Simulation summary

| Compound | Case | Theory | Binding energy below the valence band edge [eV] |
|---|---|---|---|
| gamma-tellurium dioxide | XPS Te 3d5/2 signal | hybrid DFT (HSE06) | 570.94 |